Calculated properties

When the reaction O-H* + (O)2Hf(NEtMe)2* → (O)3Hf(NEtMe)* + HNEtMe (later ligand exchange; following O-H* + Hf(NEtMe)4 → O-Hf(NEtMe)3* + HNEtMe and then O-H* + O-Hf(NEtMe)3* → (O)2Hf(NEtMe)2* + HNEtMe; the grafted Hf is bonded to three O of the surface) on monoclinic HfO2(-111) with hydroxyl coverages of 2.3 OH/nm² (terminal) and 2.3 OH/nm² (bridging) (1.31 nm² cell) is calculated with transition-state theory on HSE06-D3(BJ)//r2SCAN+rVV10 (remark: r2SCAN+rVV10 missed its lab check on barriers; a lower path may exist; the products lie above the transition state), the log₁₀ of the first-order rate constant for barrier crossing at 100 °C, in s⁻¹ is -2.6, the log₁₀ of the first-order rate constant for barrier crossing at 200 °C, in s⁻¹ is 0.6, the log₁₀ of the first-order rate constant for barrier crossing at 300 °C, in s⁻¹ is 2.7 and the log₁₀ of the first-order rate constant for barrier crossing at 400 °C, in s⁻¹ is 4.2.
We ran transition-state theory on rev-vdW-DF2//r2SCAN+rVV10 on the reaction Si4H10(g) → Si2H5* + Si2H5* (dissociative adsorption; the two halves go to facing atoms of two dimer rows) at whichever two nearby dimer atoms give the lowest path (bare Si and bare Si) on clean Si(001)-2×1 (2.36 nm² cell) (remark: r2SCAN+rVV10 missed its lab check on barriers; a lower path may exist; a state with two lone dangling bonds may have a lower, spin-polarized form) and found that its log10 of the rate constant in s⁻¹ from the adsorbed state at 400 °C is 9.5, its log10 of the rate constant in s⁻¹ from the adsorbed state at 600 °C is 10.2, its log10 of the rate constant in s⁻¹ from the adsorbed state at 800 °C is 10.6 and its log10 of the rate constant in s⁻¹ from the adsorbed state at 1000 °C is 10.9.
We ran transition-state theory on r2SCAN+rVV10 on the reaction N-Si(SiCl3)Cl2* + NH3 → N-Si(SiCl3)Cl(NH2)* + HCl (co-reactant's ligand exchange; following N-H* + Si2Cl6 → N-Si(SiCl3)Cl2* + HCl; the grafted Si is bonded to one NH of the surface; SiCl3 = trichlorosilyl) on β-Si3N4(0001) with 6.0 NH2 and 6.0 NH per nm² (1.50 nm² cell) (remark: this method missed its lab check on barriers; the products lie above the transition state; the saddle may be that of another motion) and found that its log10 of the rate constant in s⁻¹ from the adsorbed state at 300 °C is 8.6 and its log10 of the rate constant in s⁻¹ from the adsorbed state at 400 °C is 9.5.
When the etch step *Al + *OH + HF(g) → *Al-F + H2O(g) (HF turning OH into H2O) on hydroxylated α-Al2O3(0001), with 5.1 terminal OH and 5.1 bridging OH per nm² (1.37 nm² cell) is calculated with transition-state theory on r2SCAN+rVV10 (remark: not checked against measurements; the products lie above the transition state), the log10 of the rate constant (s⁻¹) from the adsorbed state at 25 °C is 9.7, the log10 of the rate constant (s⁻¹) from the adsorbed state at 250 °C is 10.9 and the log10 of the rate constant (s⁻¹) from the adsorbed state at 600 °C is 11.5.
When the reaction Si2H6(g) → Si2H5* + H* (dissociative adsorption; Si2H5 goes to the Ge atom and H to the Si atom) at the two atoms of one dimer (bare Si and bare Ge) on otherwise H-covered Si(001) with a (2×1) reconstruction (2.36 nm² cell) is calculated with transition-state theory on r2SCAN+rVV10 (remark: this method missed its lab check on barriers), the log10 of the rate constant in s⁻¹ from the adsorbed state at 800 °C is 11.3 and the log10 of the rate constant in s⁻¹ from the adsorbed state at 1000 °C is 11.5.
We ran transition-state theory on HSE06-D3(BJ)//r2SCAN+rVV10 on the etch step (*O)3Si(CH3) + HF(g) + HF(g) → (*O)2SiF(CH3) + *OH + HF(g) (HF breaking the Si-O back bond, with a second HF as the proton's relay) on amorphous SiO2 slab with 4.1 Si-bound CH3 groups per nm² of surface (at the Si that starts bonded to O at 1.62, O at 1.64, O at 1.67 and C at 1.85 Å, whose 1.62 Å bond breaks, 1.45 nm² cell) (remark: r2SCAN+rVV10 missed its lab check on barriers; may include the release of crowding strain; one patch of a glass that a learned potential made; one site of one small amorphous model) and found that its log10 of the rate constant in s⁻¹ for reaction from the adsorbed state at 25 °C is -2.8, its log10 of the rate constant in s⁻¹ for reaction from the adsorbed state at 250 °C is 3.0 and its log10 of the rate constant in s⁻¹ for reaction from the adsorbed state at 600 °C is 6.1.
We ran transition-state theory on HSE06-D3(BJ)//r2SCAN+rVV10 on the reaction H2Se(g) → SeH* + H* (dissociative adsorption) at two bonded surface atoms (bare Ge and bare Ge) on otherwise hydrogen-covered germanium (110) surface (1.36 nm² cell) (remark: r2SCAN+rVV10 missed its lab check on barriers) and found that its log10 of the rate constant in s⁻¹ from the adsorbed state at 300 °C is 10.6, its log10 of the rate constant in s⁻¹ from the adsorbed state at 400 °C is 10.9 and its log10 of the rate constant in s⁻¹ from the adsorbed state at 500 °C is 11.1.
When the reaction O-Hf(C5H5)(NMe2)2* + H2O → O-Hf(C5H5)(NMe2)(OH)* + HNMe2 (co-reactant's ligand exchange; following O-H* + HfCp(NMe2)3 → O-Hf(C5H5)(NMe2)2* + HNMe2; the grafted Hf is bonded to one O of the surface) on amorphous Ta2O5 surface with an OH density of 4.7 nm⁻² (1.27 nm² cell) is calculated with transition-state theory on ωB97M-V//r2SCAN+rVV10 (remark: r2SCAN+rVV10 missed its lab check on barriers; a higher saddle may lie on the way; a lower path may exist; one patch of a glass that a learned potential made; the barrier may be largely the molecule's release from another site; the products lie above the transition state), the log10 of the rate constant in s⁻¹ from the adsorbed state at 300 °C is 7.1 and the log10 of the rate constant in s⁻¹ from the adsorbed state at 400 °C is 7.8.